GGA-PBEsol gives a slab cut parallel to the (001) plane of La-Pd-Sn compound La₈PdSn₂ (slab thickness of about 13 Å, indexed in the ordered cell, La atoms nearest the surface replaced with Ce) a net magnetic moment of 0.12 μB/atom.

r2SCAN meta-GGA predicts that the (100) surface of Pt-Cu-Al compound PtCuAl₄ (space group C2/m) (t_film = 6.7 Å) has a work function of 4.30 eV.

r2SCAN+rVV10 predicts that the (110) surface of Mo-Rh-Zn compound MoRh₂Zn (space group P4/mmm) (t_film = 7.9 Å) has a work function of 4.79 eV.

r2SCAN+SOC gives a neutral Cu_In center in Mg-Cu-In compound MgCuIn₄ (space group I4/mcm) (supercell of 24 atoms) a density of states within about 0.4 eV of the Fermi level of 0.331 states/eV per atom.